When a sheet of MoS2 (two layers, parallel, S over S) is calculated with LDA, the interlayer binding energy of the bilayer is 0.177 J/m^2.